DFT results

A gold-on-nickel substitution in Mg2NiO4 (Imma) (1/8 substitution) was studied in r2SCAN meta-GGA, where its net spin magnetisation per cell equals 1 μB and its largest local spin magnetic moment μ_spin equals 0.520 μB.